compound & case & functional & remark & energy measured from that of the AbA BcB registry [meV per unit cell] \\
\hline
bilayer of H-WSTe (S-W-Te from the bottom) in AbA AbA stacking & registry given bottom first, anions in caps & HSE06-D3(BJ) on r²SCAN+rVV10 geometries & not checked against measurements; sensitive to the layer spacing, which this method didn't relax & 160.86 \\